compound & case & theory & remark & binding energy (positive if bound) relative to interstitial H 5.5 Å into the amorphous InGa3Zn2O8 (Fermi level at the VBM of amorphous InGa3Zn2O8) [eV] & binding energy (positive if bound) relative to interstitial H 5.5 Å into the amorphous InGa3Zn2O8 (Fermi level at mid-gap of amorphous InGa3Zn2O8) [eV] & binding energy (positive if bound) relative to interstitial H 5.5 Å into the amorphous InGa3Zn2O8 (Fermi level at the CBM of amorphous InGa3Zn2O8) [eV] \\
\hline
W on Ga's site with added H near the interface of amorphous Al2O3 on amorphous InGa3Zn2O8 & 0.6 Å into the amorphous InGa3Zn2O8 from interface 1 & hybrid DFT (HSE06) & one site in one model; includes a wider rearrangement of the stack; an unsure charge correction; the passivant doesn't stay bonded at the defect; its depth differs with its charge; not checked against measurements & -0.09 & -0.09 & -0.09 \\